ordered In₀.₂₅Al₀.₂₅Ga₀.₅As₀.₇₅Sb₀.₂₅ [P1, no. 1]; PBEsol; calculated gap between filled and empty levels: 0.000 eV